According to MACE-MPA-0 (machine-learned potential), CsRbLa2O4 [P-6m2] has an elastic constant C44 of 16.62 GPa, a Poisson's ratio (Hill average) of 0.289, a longitudinal speed of sound in a polycrystal of 4.295 km/s, a transverse speed of sound in a polycrystal of 2.339 km/s and an elastic Debye temperature of 282.0 K.
At the PET-OMat-S (machine-learned potential) level, Ta4Re [I4/m] shows an elastic constant C44 of 77.41 GPa, a Poisson's ratio (Hill average) of 0.347, a longitudinal speed of sound in a polycrystal of 4.254 km/s, a transverse speed of sound in a polycrystal of 2.061 km/s and an elastic Debye temperature of 265.5 K.